Calculated properties

According to ωB97X-D3(BJ), gaseous S(NH2)2⁺ (doublet, cation of: diamidosulfur) has a net Hirshfeld charge on the S atom of 0.47 e, a q$_{Hirshfeld}$ per amido ligand of 0.26 e, a Hirshfeld atomic spin population of sulfur of 0.56 and an integrated Hirshfeld spin density on each amido ligand of 0.22.
At the ωB97X-D3(BJ) level, gaseous H2SO4⁻ (doublet, in loosely held pieces, anion of: sulfuric acid) shows a net Hirshfeld charge on the S atom of 0.33 e and a Hirshfeld atomic spin population of sulfur of 0.46.
At the ωB97X-D3(BJ) level, gaseous SF5Cl⁻ (doublet, anion of: chloropentafluorosulfur) shows a net Hirshfeld charge on the S atom of 0.44 e, a lowest Hirshfeld (stockholder) charge at any one fluorine centre of -0.21 e, a Hirshfeld charge of the most positive fluorine atom of -0.16 e, a net Hirshfeld charge on the Cl atom of -0.44 e, a Hirshfeld atomic spin population of sulfur of 0.24 and a lowest integrated spin density on a single F atom (Hirshfeld partitioning) of 0.00.
According to ωB97X-D3(BJ), gaseous SI2⁺ (doublet, cation of: sulfur diiodide) has a net Hirshfeld charge on the S atom of 0.24 e, a Hirshfeld partial charge on each iodine atom of 0.38 e, a Hirshfeld atomic spin population of sulfur of 0.49 and a Hirshfeld spin population on each I atom of 0.26.
At the ωB97X-D3(BJ) level, gaseous SF6 (name: sulfur hexafluoride) shows a net Hirshfeld charge on the S atom of 0.58 e and a Hirshfeld partial charge on each fluorine atom of -0.10 e.
According to ωB97X-D3(BJ), gaseous S(O)H2⁻ (doublet, in loosely held pieces, anion of: dihydridooxosulfur) has a net Hirshfeld charge on the S atom of -0.73 e, a net Hirshfeld charge on the O atom of -0.31 e, a lowest Hirshfeld (stockholder) charge at any one hydrogen centre of -0.03 e, a Hirshfeld charge of the most positive hydrogen atom of 0.07 e, a Hirshfeld atomic spin population of sulfur of 0.01 and a Hirshfeld atomic spin population of oxygen of 0.95.
At the ωB97X-D3(BJ) level, gaseous SCl (name: sulfur monochloride) shows a net Hirshfeld charge on the S atom of 0.01 e, a net Hirshfeld charge on the Cl atom of -0.01 e, a Hirshfeld atomic spin population of sulfur of 0.82 and a Hirshfeld atomic spin population of chlorine of 0.18.
At the ωB97X-D3(BJ) level, gaseous SOF2 (name: thionyl fluoride) shows a net Hirshfeld charge on the S atom of 0.49 e, a net Hirshfeld charge on the O atom of -0.27 e and a Hirshfeld partial charge on each fluorine atom of -0.11 e.
At the ωB97X-D3(BJ) level, gaseous SBr⁻ (singlet, anion of: sulfur monobromide) shows a net Hirshfeld charge on the S atom of -0.67 e and a net Hirshfeld charge on the Br atom of -0.33 e.
According to ωB97X-D3(BJ), gaseous SOBr2⁻ (doublet, anion of: thionyl bromide) has a net Hirshfeld charge on the S atom of 0.26 e, a net Hirshfeld charge on the O atom of -0.27 e, a Hirshfeld partial charge on each bromine atom of -0.49 e, a Hirshfeld atomic spin population of sulfur of 0.59, a Hirshfeld atomic spin population of oxygen of 0.36 and a Hirshfeld spin population on each Br atom of 0.02.
At the ωB97X-D3(BJ) level, gaseous SO2Br⁻ (singlet, anion of: bromodioxosulfur) shows a net Hirshfeld charge on the S atom of 0.31 e, a Hirshfeld partial charge on each oxygen atom of -0.36 e and a net Hirshfeld charge on the Br atom of -0.58 e.
According to ωB97X-D3(BJ), gaseous SF5Br (name: bromopentafluorosulfur) has a net Hirshfeld charge on the S atom of 0.52 e, a Hirshfeld partial charge on each fluorine atom of -0.10 e and a net Hirshfeld charge on the Br atom of -0.02 e.